Calculated properties

We ran rVV10 on triclinic C₅H₈BrIN₂OTe (space group P-1) and found that its atomic volume is 13.8 Å³ per atom.

We ran PBEsol on tetragonal SrMg₆Al₂ (space group P4/mmm) ((001) biaxial strain, ε = +1.5%) and found that its atomic volume is 24.3 Å³ per atom.